DFT results

r²SCAN with HSE06 band edges run on SrMgGe (#62), Ge vacancy, in the growth limit that most favours this defect finished: defect formation energy E^f for a mid-gap Fermi level = 1.28 eV